Computed values

| compound | symmetry | case | functional | median mean free path of heat carriers [nm] | median group velocity of heat-carrying phonons [km/s] | median lifetime of heat-carrying phonons [ps] |
|---|---|---|---|---|---|---|
| CGT | R-3 | at 600 K | r2SCAN+rVV10 | 45 | 2.0 | 21 |
| RuSeTe | P213 | at 300 K | DFT-r2SCAN | 67 | 2.9 | 22 |
| Bi2Ca2CsRb | P4mm | at 300 K | r2SCAN+rVV10 | 14 | 1.5 | 12 |
| BiFe(BO3)2 | R-3 | at 300 K | r2SCAN+U | 23 | 2.8 | 7.9 |